DFT results

crystal, space group, system, theory, remark, log10 of the equilibrium association constant K = [XY]/([X][Y]) in dilute solution at 100 °C (pair and free-solute concentrations per host atom), log10 of the equilibrium association constant K = [XY]/([X][Y]) in dilute solution at 400 °C (pair and free-solute concentrations per host atom)
elemental ruthenium, P6₃/mmc, "interstitial O paired with Ta substituting for Ru, 96 atoms in the defect-free supercell", RPBE on rescaled r2SCAN geometries, "not checked against measurements; only an order of magnitude, with no vibrational entropy", 8.0, 4.7
Cu, Fm-3m, "Ta-F pair (Ta on Cu's site and F on Cu's site), 108-site supercell", DFT-r2SCAN, "not checked against measurements; the interaction reaches far, so further shells and periodic images may matter; only an order of magnitude, with no vibrational entropy", 7.9, 4.4